[DFT (LDA)] Ag1 Al5 Ni4 (space group P4/mmm): electronic DOS in a window of about ±0.2 eV centered on the Fermi energy = 0.366 states/eV per atom